tetragonal palladium iridium silicide (PdIr₇Si₄) [I4̄2m] by r2SCAN meta-GGA → bulk modulus 261 GPa
tetragonal intermetallic CoFe₈ [I4/mmm] by PET-OMat-S (machine-learned potential) → bulk modulus 54 GPa
trigonal Al₃NP₂ [P3m1] by DFT (PBEsol) → bulk modulus 102 GPa
tetragonal ordered In₀.₅Al₀.₅As₀.₂₅P₀.₇₅ [P4̄m2] by DFT (PBEsol) → bulk modulus 73 GPa
monoclinic HgBa₂AsSb [P2₁/m] by PET-OMAD-S (machine-learned potential) → bulk modulus 29 GPa
hexagonal barium mercury gold arsenide (Ba₂HgAuAs₂) [P6̄m2] by DFT (PBEsol) → bulk modulus 49 GPa
rhombohedral strontium lithium fluoride (SrLi₆F₈) [R3̄] by DFT (PBEsol) → bulk modulus 58 GPa
tetragonal nickel palladium zinc arsenide (NiPdZn₂As₂) [P4̄m2] by HSE06 hybrid DFT → bulk modulus 116 GPa
tetragonal hafnium indium selenide (HfInSe) [P4/nmm] by DFT (PBEsol) → bulk modulus 106 GPa
monoclinic ordered BaLaTe₀.₅S₁.₅ [Cm] by DFT (PBEsol) → bulk modulus 58 GPa
Br2ICl [C2/m] by PET-OMAD-S+D3(BJ) (machine-learned potential) → bulk modulus 15 GPa
orthorhombic gold aluminum sulfide (AuAlS₂) [Pccm] by PET-OMat-S+D3(BJ) (machine-learned potential) → bulk modulus 28 GPa
triclinic MgLi₂SiSe₃S [P1] by DFT (PBEsol) → bulk modulus 37 GPa
rhombohedral Al₂B₂P₃Sb [R3m] by DFT (PBEsol) → bulk modulus 99 GPa
monoclinic HgTeSeS [C2/m] by DFT-LDA (remark: doubtful: it relaxed to a cell whose proportions differ from the given one's by over 8%) → bulk modulus 43 GPa
Ni4AuAl3 [P4/mmm] by PET-OMat-S (machine-learned potential) → bulk modulus 158 GPa
orthorhombic intermetallic YLaCu [Cmcm] by MACE-MPA-0 (machine-learned potential) (remark: doubtful: it relaxed to a cell whose proportions differ from the given one's by over 8%) → bulk modulus 45 GPa
InTlS2 [I4/mcm] by DFT (PBEsol) → bulk modulus 27 GPa
GeSi10C [P3m1] by MACE-MPA-0 (machine-learned potential) → bulk modulus 80 GPa
triclinic SnZnLi₂S₃Se [P1] by DFT (PBEsol) → bulk modulus 40 GPa
MgZn3Se2Te2 [Pm] by PET-OMat-S (machine-learned potential) → bulk modulus 45 GPa
Hg3PbSe4 [P-43m] by DFT-LDA → bulk modulus 51 GPa
tetragonal intermetallic Ta₃HfW₂ [P4/mmm] by HSE12 → bulk modulus 203 GPa
tetragonal Cu₂LuLaO₂S₂ [P4mm] by MACE-MPA-0+D3(BJ) (machine-learned potential) → bulk modulus 98 GPa